Calculated properties

triclinic C16H6CuN8 in P-1 was studied in r2SCAN+rVV10, where its average volume per atom equals 12 Å^3/atom.